## CoAl2Si2 (010) (C2/m, no. 12), d_slab = 3.7 Å
r2SCAN results
average distance from each atom to its closest neighbor: 2.330 Å
height difference between the highest and lowest nuclei in the film: 2.985 Å
min. internuclear distance: 2.253 Å

## V4MoIr5 (110) (P4/mmm, no. 123), d_slab = 3.9 Å
r2SCAN results
average distance from each atom to its closest neighbor: 2.479 Å
height difference between the highest and lowest nuclei in the film: 2.223 Å
min. internuclear distance: 2.439 Å

## ordered RhAs0.5Sb0.5 (001) (P21/c, no. 14), d_slab = 5.8 Å
r2SCAN results
average distance from each atom to its closest neighbor: 2.428 Å
height difference between the highest and lowest nuclei in the film: 5.226 Å
min. internuclear distance: 2.342 Å

## ZrNiSi (001) (I4/mmm, no. 139), d_slab = 19.4 Å
r2SCAN results
average distance from each atom to its closest neighbor: 2.487 Å
height difference between the highest and lowest nuclei in the film: 16.98 Å
min. internuclear distance: 2.355 Å

## HfN (10-10) (P63/mmc, no. 194), d_slab = 10.8 Å
r2SCAN results
average distance from each atom to its closest neighbor: 2.216 Å
height difference between the highest and lowest nuclei in the film: 9.514 Å
min. internuclear distance: 2.171 Å

## B2 YAl (110), d_slab = 7.6 Å
r2SCAN results
average distance from each atom to its closest neighbor: 3.120 Å
height difference between the highest and lowest nuclei in the film: 5.258 Å
min. internuclear distance: 3.119 Å

## RbO2F2 (010) (C2/m, no. 12), d_slab = 4.4 Å
PBEsol results
average distance from each atom to its closest neighbor: 1.789 Å
height difference between the highest and lowest nuclei in the film: 2.059 Å
min. internuclear distance: 1.175 Å

## CaSn2S3 (110) (I4/mmm, no. 139), d_slab = 11.4 Å
HSE06 results
average distance from each atom to its closest neighbor: 2.624 Å
height difference between the highest and lowest nuclei in the film: 9.036 Å
min. internuclear distance: 2.545 Å

## HfPd4Au4 (I4/mmm), (001) surface, 5.8 Å film
r2SCAN results
average distance from each atom to its closest neighbor: 2.770 Å
height difference between the highest and lowest nuclei in the film: 3.948 Å
min. internuclear distance: 2.662 Å

## Nb4InC2Se (11-20) (P-6m2, no. 187), d_slab = 4.8 Å
r2SCAN results
average distance from each atom to its closest neighbor: 2.275 Å
height difference between the highest and lowest nuclei in the film: 4.187 Å
min. internuclear distance: 2.050 Å

## Ti5Fe4Ga (101) (P4/mmm, no. 123), d_slab = 8.6 Å
r2SCAN results
average distance from each atom to its closest neighbor: 2.454 Å
height difference between the highest and lowest nuclei in the film: 7.688 Å
min. internuclear distance: 2.284 Å

## BaRu2O8 (110) (C2/m, no. 12), d_slab = 14.1 Å
r2SCAN results
average distance from each atom to its closest neighbor: 1.816 Å
height difference between the highest and lowest nuclei in the film: 13.30 Å
min. internuclear distance: 1.709 Å

## Au5Ag6Ga, slab model of the (001) surface, thickness ≈ 12 Å, indexed as {110} in the underlying tetragonal cell, Cd substituted for the outermost Ag
PBEsol results
average distance from each atom to its closest neighbor: 2.816 Å
out-of-plane distance between the outermost atoms: 10.46 Å
nearest-neighbour distance from a substitution site to the rest of the slab: 2.886 Å

## ZrCuSi (001) (Pnma, no. 62), d_slab = 3.6 Å
r2SCAN results
average distance from each atom to its closest neighbor: 2.436 Å
height difference between the highest and lowest nuclei in the film: 2.277 Å
min. internuclear distance: 2.297 Å

## VTe2 (R3m), sheet, 4 layers
r2SCAN+D3(BJ) results
average distance from each atom to its closest neighbor: 2.706 Å
out-of-plane distance between the outermost atoms: 24.25 Å
average interlayer distance d: 6.928 Å

## SrMg2In6 (100) (Immm, no. 71), d_slab = 4.4 Å
r2SCAN results
average distance from each atom to its closest neighbor: 2.959 Å
height difference between the highest and lowest nuclei in the film: 3.717 Å
min. internuclear distance: 2.868 Å